tetragonal rutile SnO₂, zirconium atom occupying a tin lattice site, Zr doping level: 25% by PBE0+SOC -> computed widest gap near the Fermi level 4.409 eV, computed gap between filled and empty levels 4.409 eV; vs experiment: undoped SnO2 (P42/mnm): band gap = 3.6 eV (bulk)
(100) Al₃Ni₃Co surface [Imm2], d_slab = 5.3 Å by DFT-PBEsol -> work function 4.41 eV